First-principles data

PBEsol run on HfZn2Ga2 (Cmcm) finished: volume = 15.8 Å³ per atom
r²SCAN run on InRhZrMg (#216) finished: hole mass (harmonic mean over directions) = 0.747 m_e
r²SCAN+D3(BJ) run on SrCaSCl2 (P2/m) finished: hole mass (harmonic mean over directions) = 1.159 m_e, shear modulus (Hill average) = 12.81 GPa, Young's modulus (Hill average) = 32.46 GPa, energy of mixing from Ca2SCl2 and Sr2SCl2 in the R-3m structure = 8.615 meV/atom, Poisson's ratio (Hill average) = 0.267
r²SCANh run on SiO2 (#122), Li dopant on a Si site, 12.5% Li substitution finished: calculated widest gap near the Fermi level = 4.601 eV, net spin moment of the cell = 3 μB, largest spin moment on one atom = 0.570 μB; vs experiment: undoped SiO2 (amorphous, fused silica): band gap = 8.9 eV
MACE-MPA-0 (machine-learned potential) run on Fe4Co2PtNi (P4/mmm), neutral H interstitial, 32-atom cell, from the pure elements finished: formation energy = 0.12 eV
PBEsol run on In2YCsBr6 (#146), neutral vacant In site (site 2 of 2), 30-atom supercell finished: net spin moment of the cell = 1 μB, largest spin moment on one atom = 0.334 μB
PBEsol run on ordered Hf0.5Zr0.25Ti0.25N (#166) finished: density of states within about 0.4 eV of the Fermi level = 0.332 states/eV per atom
r²SCAN run on Hf4C2AsTe (#187), N dopant on a C site, 1-in-8 replacement finished: lattice constant a = 3.470 Å, lattice constant c = 12.71 Å, mean distance from the doped site to its 6 nearest neighbours = 2.336 Å, change in volume per atom = -0.466 %
HSE06 run on Rh2Cr(001) surface (#63), 10.5 Å thick film (remark: doubtful: it includes the strain energy of another functional's geometry) finished: surface energy = 2.52 J/m²
PBEsol run on ZnCu5Sc6 (#65) finished: elastic Debye temperature = 373.9 K
r²SCAN run on LaZnSi (I41md), (110) surface, 6.0 Å film finished: work function = 3.38 eV
r²SCAN run on MoCrTi2C4 (#2), neutral vacant Ti site, 32-atom supercell finished: mean outward shift of the defect site's first shell of neighbours = 0.037 Å, largest shift of a host atom = 0.156 Å